First-principles data

compound & system & method & remark & energy barrier from the adsorbed state [eV] & TS energy relative to separated reactants [eV] & reverse barrier from an intermediate [eV] \\
\hline
hydroxylated (101) surface of α-cristobalite SiO₂ with 4.9 single silanol groups nm⁻² & etch step (*O)3SiF + HF(g) + NH3(g) → (*O)2SiF2 + *OH + NH3(g) (HF breaking the Si-O back bond, with NH3 as the proton's relay), 1.63 nm² cell & HSE06-D3(BJ)//r2SCAN+rVV10 & r2SCAN+rVV10 missed its lab check on barriers & 1.24 & -0.35 & 0.34 \\